DFT results

According to TPSS, Sn2CSi5 (P-42m) has an atomic volume of 20.4 Å³ per atom. According to GGA-PBEsol, CdMgSSe (P-4m2) (remark: without LO-TO splitting) has a highest optical phonon frequency at Γ of 346 cm⁻¹. According to HSE06, monoclinic La4N2S3 (C2/c, no. 15) (-3% strain applied along the [010] axis) has a calculated energy gap of 2.61 eV. According to HSE06, hexagonal SrMg3Ag2 (P6/mmm, no. 191) has a calculated energy gap of 0.00 eV. At the SevenNet-l3i5 (machine-learned potential) level, tetragonal Sr2Sc2Si2O (I4/mmm, no. 139) shows a minimum optical phonon frequency ω_min at the Γ point (imaginary modes negative) of 17.59 cm⁻¹. According to GGA-PBEsol, tetragonal B2PAs (I-42d, no. 122) (ε_biax = -0.8% in the (100) plane) has a calculated energy gap of 0.96 eV. According to r²SCAN, Ga3Al2Bi3Sb2 (C2) has a highest Γ-point phonon frequency of the simulation cell of 296.3 cm⁻¹ and an alloy formation enthalpy from the C2 parent compounds Ga3Al2Sb5 and Ga3Al2Bi5 of 7.171 meV/atom. At the LDA level, tetragonal TaCu5 (P4/mmm, no. 123) shows a density of states N(E) averaged over approximately EF ± 0.2 eV of 0.492 states/eV per atom. At the CHGNet 0.3.0 (machine-learned potential) level, monoclinic ordered Sn0.125Ge0.125Si0.75 (Pm, no. 6) (under +0.75% shear between [100] and [001]) (remark: without LO-TO splitting) shows a highest optical phonon frequency at Γ of 384 cm⁻¹. According to GAM, In3Ga2P2Sb3 (R3m) has a minimum optical phonon frequency ω_min at the Γ point (imaginary modes negative) of 28.39 cm⁻¹. At the GGA-PBEsol level, MoNi4 (I4/m) (+3% biaxial strain in the (001) plane) shows a density of states N(E) averaged over approximately EF ± 0.2 eV of 0.982 states/eV per atom, a strain energy of 15.09 meV/atom and an average in-plane stress (tensile positive) of 6.917 GPa. At the r²SCAN level, MgAgAs-type ErPdSb (remark: without LO-TO splitting) shows a highest optical phonon frequency at Γ of 145 cm⁻¹. At the PET-MAD-S 1.6 (machine-learned potential) level, monoclinic Ca4Zn2SbAsBi2 (Cm, no. 8) shows an E_f of -0.93 eV/atom. At the HSE06 level, orthorhombic TiMoCu2 (Imm2, no. 44) (lattice parameters set to TiMoAl2 values) shows a calculated energy gap of 0.00 eV. At the GGA-PBEsol level, NbIr7 (Fm-3m) (remark: without LO-TO splitting) shows a highest optical phonon frequency at Γ of 200 cm⁻¹. According to GGA-PBEsol, AlB5N6 (P3m1) (+0.75% biaxial strain in the (0001) plane) has an atomic volume of 6.7 Å³ per atom. At the PET-OMat-S (machine-learned potential) level, NbP2 (C2/m) (-0.5% biaxial strain in the (001) plane) shows an atomic volume of 16.2 Å³ per atom. At the SevenNet-l3i5 (machine-learned potential) level, orthorhombic Ta4NbBi (Amm2, no. 38) (remark: doubtful: it relaxed to a cell whose proportions differ from the given one's by over 8%) shows a transverse sound velocity vt of the polycrystalline aggregate of 1.119 km/s and a Debye temperature (elastic) of 141.7 K. According to GGA-PBEsol, monoclinic PbGe2 (Cm, no. 8) has an atomic volume of 28.4 Å³ per atom. According to HSE06, monoclinic TlCu3SeS (C2/m, no. 12) has an E_f of -0.32 eV/atom. At the B3LYP level, YGa3Al2N6 (P-4m2) (on the lattice of ScGa3Al2N6) shows a calculated min. direct gap of 3.527 eV. At the GGA-PBEsol level, orthorhombic In4GaAsSb4 (Imm2, no. 44) shows an E_f of -0.09 eV/atom. At the r²SCAN level, AlBP2 (P3m1) (at 1.5 GPa) shows a calculated energy gap of 0.71 eV. At the r2SCAN+D3(BJ)-ATM level, monoclinic Cs4Rb2OTe2 (C2/m, no. 12) shows a static εr of 9.8. According to Stillinger-Weber (force field), tetragonal CdHgZn2S4 (I-4, no. 82) (remark: without LO-TO splitting) has a highest optical phonon frequency at Γ of 454 cm⁻¹. At the GGA-PBEsol level, tetragonal Li2MgPbSe4 (I-4, no. 82) shows an atomic volume of 26.0 Å³ per atom. According to HSE06, rhombohedral GaAl3BP5 (R3m, no. 160) has a calculated min. direct gap of 1.702 eV. At the CAM-B3LYP+SOC level, tetragonal ordered Ba0.25Ca0.75Te (P4/mmm, no. 123) shows an atomic volume of 36.3 Å³ per atom. According to GGA-PBEsol, monoclinic Ti5Mn3Ge4 (C2/m, no. 12) has a mean Mn–neighbor distance (9 nearest neighbors) of 2.567 Å and a mean Ti–neighbor distance (9 nearest neighbors) of 2.724 Å. At the GGA-PBEsol level, rhombohedral Hf2VMo2 (R-3m, no. 166) shows a minimum optical phonon frequency ω_min at the Γ point (imaginary modes negative) of 122.5 cm⁻¹. According to PET-OMAD-S+D3(BJ) (machine-learned potential), rhombohedral KRb2InCl6 (R-3, no. 148) has a C11 of 34.47 GPa, a C12 of 21.59 GPa, a C13 of 13.44 GPa, a C33 of 20.69 GPa and a C44 of -0.75 GPa. At the AM05 level, tetragonal SrAg2GaGe (I4mm, no. 107) shows an atomic volume of 21.0 Å³ per atom.